HISS run on ScTaPt4Ga2 in P-6m2 finished: computed band gap = 0.00 eV
TM run on Zr6GaSi in P-6m2, hexagonal finished: density of states within about 0.2 eV of the Fermi level = 0.639 states/eV per atom
LDA run on CrS2 in I-42d finished: computed band gap = 0.00 eV
r2SCAN run on FeNi4 in I4/m finished: density of states within about 0.2 eV of the Fermi level = 1.019 states/eV per atom, spin polarisation near the Fermi level = -73.09 %, largest spin moment on one atom = 3.120 μB, orbital moment of the most magnetic element = 0.046 μB
HSE06+D3(BJ) run on C14N2H6SeO in P1, triclinic finished: energy of formation = 0.02 eV/atom
HSE06 run on ScCu2GeP in I4mm, tetragonal finished: density of states within about 0.2 eV of the Fermi level = 0.422 states/eV per atom
PBEsol run on TiMoSi2C4 in P3m1 finished: density of states within about 0.4 eV of the Fermi level = 0.316 states/eV per atom
OFR2 run on NbIrCuAl in P42/mmc finished: density of states within about 0.2 eV of the Fermi level = 0.540 states/eV per atom
r2SCAN run on NiAu2AgIn2 in R3m, rhombohedral finished: computed band gap = 0.00 eV
SevenNet-0 (machine-learned potential) run on BaAg2SnSe3Te in P1, triclinic, -3% biaxial strain in the (001) plane, other dimensions held finished: energy relative to the unstrained cell = 8.717 meV/atom, mean in-plane stress, positive in tension = -1.637 GPa
LDA run on C14H10N4O4 in P-1, triclinic finished: computed band gap = 2.46 eV
PBEsol run on Mg2ZnS2Te in P3m1, trigonal finished: volume = 19.3 Å³/atom